DFT results

Cs4HSeBr in I4mm | r²SCAN+rVV10 | m*_DOS (electrons): 0.43 m0 | conduction band effective density of states N_c at 300 K: 7.2e+18 cm^-3 | energy distance from the lowest conduction band to the next: 0.52 eV | valence-band hole effective mass: 3.1 m0 | valence-band density-of-states effective mass: 4.1 m0 | effective DOS N_v (T = 300 K): 2.1e+20 cm^-3
Sc2PdPt9 in P4/mmm | r2SCAN meta-GGA | ε_1 at 633 nm: 0.05 | optical dielectric constant (imaginary part, 633 nm): 25
KC6O3NH2Cl2 in P-1 | r²SCAN+rVV10 | slope of E_g versus pressure: -103 meV/GPa | computed band gap volume deformation potential: 0.93 eV | computed volume deformation potential of the minimum direct band gap: 0.82 eV | bulk modulus B: 9.1 GPa
SrAg2CuF6 in P2_1/c | r2SCAN meta-GGA | B/G: 4.06 | longitudinal sound velocity: 4.01 km/s | sound velocity v_T (shear mode): 1.73 km/s | v_m: 1.95 km/s | T_D: 237 K | glass limit of κ_lat: 0.69 W/(m K)